Calculated properties

| crystal | method | nearest-neighbor N distance at the lowest-energy site [Å] | adsorption height at the most stable site, measured from the clean surface's topmost atom [Å] | Bader partial charge at the energetically preferred site [e] | adatom local spin magnetic moment, magnitude, by Hirshfeld analysis at the energetically most favorable site [μ_B] |
|---|---|---|---|---|---|
| one Au atom adsorbed on a monolayer of h-BN | r²SCAN+rVV10 | 2.40 | 2.46 | -0.11 | 0.81 |